Calculated properties

| Compound | Space group | Case | Theory | Remark | Result |
|---|---|---|---|---|---|
| Si–Si bond cleavage by water in the presence of aqueous F⁻ in the Si model cluster Si(SiH3)2(OH)-SiH3 | - | direct reaction in 1 M etchant without forming an adduct, 3 extra explicit solvent waters | ωB97M-V/SMD//B3LYP-D4 | this method missed its lab check | gas-phase ΔE_el part of the activation Gibbs energy at 25 °C -42.2 kJ/mol; implicit solvation contribution to the free energy barrier at 25 °C 68.7 kJ/mol; ΔZPE‡ at 25 °C 0.8 kJ/mol; thermal enthalpy correction to ΔG‡ (excluding ZPE) at 25 °C -1.3 kJ/mol; entropic contribution (−TΔS‡) to the Gibbs free energy of activation at 25 °C 56.9 kJ/mol |
| a-InGaZnO4 | - | Zn atom (neighbours O at 1.91, 1.95, 2.01 and 2.12 Å; nearest metal Ga at 3.06 Å; 6.27 Å from the defect) at an O vacancy (charge +1; the missing O was bonded to 2 Ga and 1 Zn; nearest metals Ga at 1.1 Å, Zn at 2.1 Å, Ga at 2.8 Å, Ga at 3.0 Å and Ga at 3.2 Å) | HSE06 on r2SCAN geometries | a learned potential made the glass; this form is never the stable one in HSE06 | local s spin magnetization inside the PAW sphere 0.002 electrons; l = 1 projected spin population in the atom's PAW augmentation sphere 0.001 electrons; n_d↑ − n_d↓ in the atom's PAW sphere 0.001 electrons |
| wurtzite-type GaN containing Zr at 12.5% of cation sites and charge-balancing cation vacancies at 4.17% of cation sites | - | σ = 0, single SQS configuration, Ga40Zr6N48 | r2SCAN+rVV10 | - | volumetric mass density 5.906 g/cm^3; effective polar phonon frequency perpendicular to c 539 1/cm; effective polar phonon frequency (∥ c) 415 1/cm |
| Al3Sc(111)/SiO2(0001) coincidence interface (α-quartz, O-terminated), P on Al site | - | most compressed Al site, solute density 1/0.87 nm⁻², coincidence cell 3:4, twist 30°, ε(SiO2) = 1.7%, 1.7% | r2SCAN | not checked against measurements; an idealized interface, with no sites tried inside the SiO2; the partner has distorted; a lower structure may exist; the solute relaxes over 1 Å off that site | energy of the segregated solute minus that of the solute on a substitutional site in bulk Al3Sc -1.91 eV |
| gaseous MnMe2⁻ | - | quintet, anion of: dimethylmanganese | ωB97X-D3(BJ) | - | net Hirshfeld charge on the Mn atom -0.05 e; Hirshfeld fragment charge per coordinated methyl group -0.48 e; spin population (Hirshfeld) of the manganese atom 4.08; Hirshfeld spin population on each methyl ligand -0.04 |
| ZrSiO4 | I41/amd | Ar in an interstitial position | r2SCAN | - | r_min(Ar–O), charge state q = 0 2.32 Å |
| dissociative electron attachment to gas-phase CF3Br yielding Br⁻ and CF3 | - | - | r2SCAN-D4//ωB97X-D3(BJ) | not checked against measurements | thermochemical threshold at 0 K -0.42 eV |
| InAl7N8 | Cm | S on N's site, an ordered alloy, on the 2a site with 4 Al neighbours at a mean 1.94 Å, with chemical potentials relative to the elements of -1.41 eV for S and -0.2 eV for N | r2SCAN with HSE06 band edges | not converged with the cell's size; not checked against measurements | E_form at the VBM (q = +1) -0.24 eV; E_form at the VBM (q = -1) 9.48 eV; defect formation energy with E_F halfway between the VBM and CBM 2.03 eV |
| wet-chemical oxidation of the Ge-Si bond in native-oxide-capped SiGe (Ge(OSiH3)2(SiH3)-SiH3 cluster) by aqueous H2O2 | - | 3 additional explicit water molecules, 1 M etchant, stepwise oxidation | r2SCAN-D4/SMD//B3LYP-D4 | this method missed its lab check | free energy of the pre-reaction complex with respect to the isolated reactants at 25 °C 18.6 kJ/mol; Gibbs energy of the first transition state relative to the separated reactants (Si-O forms, Ge-Si breaks and H transfer, 25 °C) 76.4 kJ/mol; G(intermediate) − G(separated reactants) at 25 °C (bond cleaved, no new bond in its place) 50.2 kJ/mol; Gibbs energy of the second transition state relative to the separated reactants (Ge-O forms, O-O breaks and 2 H transfers, 25 °C) 73.8 kJ/mol; Gibbs free energy of the product complex relative to the separated reactants at 25 °C -422.5 kJ/mol |
| adlayer of hydrogen atoms on the Si/Ti-terminated (131) facet of TiSi2 in the C54 structure (unit cell with a < b < c) | - | supercell area of 1.11 nm² | RPBE//rev-vdW-DF2 | not checked against measurements; the surface itself rearranges | mean formation energy per adsorbate at 21.7 per nm², against H2(g) 0.04 eV; mean formation energy per adsorbate at 23.5 per nm², against H2(g) 0.09 eV |
| pair of neutral N atoms in vacuum | - | spin-polarized (unrestricted), lowest state found | scalar-relativistic r2SCAN | - | spin-squared expectation value ⟨S²⟩ at 0.6 Å 0.00; spin-squared expectation value ⟨S²⟩ at 0.7 Å 0.00; spin-squared expectation value ⟨S²⟩ at 0.8 Å 0.00; spin-squared expectation value ⟨S²⟩ at 0.9 Å 0.00; spin-squared expectation value ⟨S²⟩ at 1 Å 0.00 |
| BaF2(111) | - | reaction Ba* + 2 F* + 2 PEt3(g) → Ba vacancy + BaF2(PEt3)2(g) at a top Ba atom (originally bonded to 7 F), 1.48 nm² supercell | rev-vdW-DF2//r2SCAN+rVV10 | not checked against measurements | overall ΔE per removed atom 4.32 eV |
| surface reaction SiClI2* → SiI2* + Cl* on the Ni-terminated δ-Ni2Si(100) surface (axes b < a < c) | - | - | optB88-vdW//rev-vdW-DF2 | the same calculation in rev-vdW-DF2 missed its lab check; a bond is so stretched that an adsorbate may be little more than its pieces; the barrier may be far too high, as the path may not begin at the reactant's lowest pose | activation energy from the adsorbed reactant 0.63 eV |
| one H atom on unsupported pristine single-layer graphene | - | - | transition-state theory on HSE06-D3(BJ) on r2SCAN+rVV10 geometries | not checked against measurements; the atom probably desorbs more easily than it passes; rough, by a factor of ten or more; no tunnelling | log_10[k(25 °C)/s⁻¹] for crossing the sheet-penetration barrier from the site where it lands -57.9; log_10[k(400 °C)/s⁻¹] for crossing the sheet-penetration barrier from the site where it lands -18.2 |
| non-crystalline SiO2 of normal mass density from a bond-switching simulation | - | reaction Si-O + H2O → Si-OH + H-O of one molecule with one Si-O bond, single reaction site picked for a low TS: breaking bond 1.62 Å, first shell of attacked Si 4 O, first shell of leaving O 2 Si, angle at leaving atom 122° | r2SCAN+rVV10 | barely checked against measurements; the glass is a bond-switching model; probably about 0.2 eV too low, to judge by coupled cluster on molecules; the attacked bond doesn't fully break | ΔE‡ (relative to the separated gas molecule and glass) 0.28 eV; E_a (from the molecule's lowest state next to the bond) 0.89 eV |
| a-Si2N2O (NH2: 1.7 nm⁻², OH: 3.4 nm⁻², NH: 3.4 nm⁻²) | - | SiHCl3 adsorbed, surface cell area 1.18 nm² | HSE06-D3(BJ)//r2SCAN+rVV10 | not checked against measurements; includes a surface proton's move; one patch of a glass that a learned potential made; the slab has a lower form | E_ads of the molecule (negative = bound) -0.67 eV |
| fcc-Ir(111)/bcc-W(110) (2 ML)/fcc-Ir(111) junction | - | stack listed bottom to top, 15:14:15 surface unit cells, maximum strain 1.8%, twist between close-packed rows of successive crystals 11° then 11°, leads twinned | r2SCAN + Landauer transport | this method missed its lab check on sharp joins of pure metals; an idealized interface | specific resistance (resistance × area) 1.46 fΩ m²; average electron reflection coefficient 73.3 %; area-normalized Landauer conductance 0.5027 ×10¹⁵ S/m² |
| 4H-SiC | P63mc | Mn substitutional on Si, -2 charge state with 5 unpaired electrons, at the Si k site of the 4H polytype | PBEsol | - | minimum principal value of the onsite force-constant tensor Φ_ii of the manganese atom 14.0 eV/Å²; intermediate principal on-site spring constant k_mid of manganese 14.1 eV/Å²; on-site IFC of Mn (stiffest axis) 15.8 eV/Å² |
| amorphous HfO2 on amorphous InGaZn4O7 | - | O atom (bonded to 1 Ga at 1.85 Å, 1 Zn at 1.96 Å and 1 In at 2.17 Å; 2.3 Å into the amorphous InGaZn4O7 from the interface) in a stack | r2SCAN ΔSCF on HSE06 geometries | atoms' shifts narrowly missed their lab check; one small model of the interface | O 1s CLS vs. mean BE inside a-InGaZn4O7 0.04 eV |
| gaseous CH2Cl⁺ | - | singlet, cation of: chloromethyl radical | ωB97X-D3(BJ) | - | vibrational zero-point energy 0.692 eV |
| 4 ML WS2 film with layer sequence (AbA)(CaC)(BcB)(CbC) | - | site order: bottom to top, uppercase = anion | HSE06 on r2SCAN+rVV10 geometries | not checked against measurements | energy of the valence band top at the Gamma point measured from the vacuum level above -5.520 eV; VBM weight on layer 1 from the bottom 17 %; VBM weight on layer 2 from the bottom 46 %; VBM weight on layer 3 from the bottom 31 %; VBM weight on layer 4 from the bottom 6 %; E_C(K) − E_vac,top -3.804 eV |
| gas-phase Y(SiH3)Cl2 fragmenting into Y(SiH3)Cl and atomic chlorine | - | - | CCSD(T)//ωB97X-D3(BJ) | not checked against measurements | bond dissociation energy D_0 5.41 eV |
| gaseous Mo(C2H4)(CO) | - | name: carbonyl(ethylene)molybdenum | r2SCAN-D4//ωB97X-D3(BJ) | a ground state's spin is unsure | singlet energy relative to the quintet (without ZPE) 0.18 eV; spin-state splitting E_triplet − E_quintet (no ZPE) 0.23 eV |
| gas-phase dissociative electron attachment e⁻ + IrCp2 → IrCp + Cp⁻ | - | - | ωB97M-V//ωB97X-D3(BJ) | not checked against measurements | thermochemical threshold at 0 K 2.79 eV |
| dissociative ionization of gaseous PbCl4 into PbCl3 + Cl⁺ + 2 e⁻ by electron impact | - | - | CCSD(T)//ωB97X-D3(BJ) | not checked against measurements | thermochemical threshold at 0 K 15.48 eV |
| gas-phase dissociative ionization e⁻ + SiH(NEt2)2 → Si(NEt2)2⁺ + H + 2 e⁻ | - | - | B2GP-PLYP-D3(BJ)//ωB97X-D3(BJ) | not checked against measurements | thermochemical threshold at 0 K 8.91 eV |
| third transition state in the aqueous oxidation of the In-Sb bond of InCl2(H2O)-SbH2 (a cluster model of InSb) by H2O2 | - | 3 further explicit waters, etchant at 1 mol/L, multistep oxidation; at this point: In-Sb breaks | B3LYP-D4/C-PCM | the vibrations don't confirm a saddle | In-Sb bond distance (bond to the leaving group) 3.690 Å; absolute value of the imaginary frequency 16 1/cm |
| amorphous ZrO2 with one added Zn atom | - | cell average, taking the minimum-energy configuration from each cell | DD-PBE0 on r2SCAN geometries | not checked against measurements; a learned potential made the glass; charge or spin leaves the guest in some cells; a charge between them is left out, as it didn't stay on the guest | E(+2/0) - E_VBM 4.39 eV |
| isolated system of one neutral molybdenum atom and one neutral platinum atom | - | lowest potential curve found, separated-atom asymptote set to zero | scalar-relativistic r2SCAN | not checked against measurements | interaction energy at a separation of 0.35 Å 10921.9 eV; interaction energy at a separation of 0.4 Å 7500.3 eV; interaction energy at a separation of 0.45 Å 5224.5 eV; interaction energy at a separation of 0.5 Å 3703.1 eV; interaction energy at a separation of 0.6 Å 2005.7 eV; interaction energy at a separation of 0.7 Å 1159.6 eV |
| gas-phase reaction HCl + Si(NH2)(OSiH3)3 → NH3 + SiCl(OSiH3)3 | - | second reactant: a molecular model of an amino group on oxide; surface modeled: silicon oxynitride | transition-state theory with Eckart tunneling on CCSD(T)//ωB97X-D3(BJ) | not checked against measurements; overstated, as the saddle lies below the reactants | log10 k_HPL at 100 °C (k in cm³/molecule/s) -17.2; log10 k_HPL at 200 °C (k in cm³/molecule/s) -16.7; log10 k_HPL at 300 °C (k in cm³/molecule/s) -16.3; log10 k_HPL at 400 °C (k in cm³/molecule/s) -16.0 |
| free-standing HfO2 slab (parent phase: tetragonal P42/nmc, orientation: (001), cation layers: 6) | - | planes indexed using lattice constants 3.6, 3.6, 5.2 Å, after adsorption of 1 HF on each face of the 25 Å² cell | LDA on r2SCAN+rVV10 geometries | not checked against measurements; the film left that phase as it relaxed, and what it became depends on the search | surface excess energy per unit area relative to the parent crystal and gaseous HF at 0 K, averaged over both sides -0.254 J/m2; E − E_ref (ref.: bulk monoclinic P21/c with isolated HF at 0 K) 47.4 meV per cation; energy of adsorption on the initially bare film, per HF (negative when energetically favoured) -3.177 eV |
| wurtzite-type Zn0.67Mg0.33O containing Ge at 2.08% of cation sites and charge-balancing cation vacancies at 2.08% of cation sites | - | σ = 0, single SQS configuration, Zn30Mg16GeO48 | PBEsol | not checked against measurements | lattice parameter a 3.251 Å; c-axis lattice constant 5.173 Å |